Simulation summary

TiTaNi (Fmmm) | PBEsol | electron-phonon resistivity at 300 K 59 uOhm cm
Zn2Sn2AsSb3 (C2) | PBEsol | formation enthalpy 0.0 eV/atom